Simulation summary

Compound  System  Method  Remark  Bond dissociation energy at 0 K [eV]
reaction C2HF(g) → C2F(g) + H(g)  parent molecule: fluoroacetylene  B2GP-PLYP-D3(BJ)//ωB97X-D3(BJ)  not checked against measurements  5.75
the gas-phase dissociation W(CO)2(PH3) → W(CO)2 + PH3  -  r2SCAN-D4//ωB97X-D3(BJ)  not checked against measurements  2.03
reaction GaF3(g) → GaF2(g) + F(g)  -  ωB97M-V//ωB97X-D3(BJ)  not checked against measurements  5.07
reaction B(O)H(g) → BH(g) + O(g)  -  CCSD(T)//ωB97X-D3(BJ)  not checked against measurements  9.44
gas-phase dissociation ScCl3(NCMe) → ScCl3 + MeCN  NCMe: acetonitrile  PBE0-D3(BJ)//ωB97X-D3(BJ)  not checked against measurements  1.38
the gas-phase dissociation GeH(NH2) → GeH + NH2  -  ωB97M-V//ωB97X-D3(BJ)  not checked against measurements  3.74
the gas-phase dissociation n-Si4H10 → SiH3SiHSiH2SiH3 + H  parent molecule: tetrasilane  B2GP-PLYP-D3(BJ)//ωB97X-D3(BJ)  not checked against measurements  3.55
gas-phase dissociation SnMe(NMe2)2 → Sn(NMe2)2 + CH3  -  B2GP-PLYP-D3(BJ)//ωB97X-D3(BJ)  not checked against measurements  0.82